Simulation summary

Formula, Symmetry, System, Functional, Calculated band gap [eV]
Pb₂ZrSnO₆, I4/m, 16 GPa, HSE06@PBE, 3.21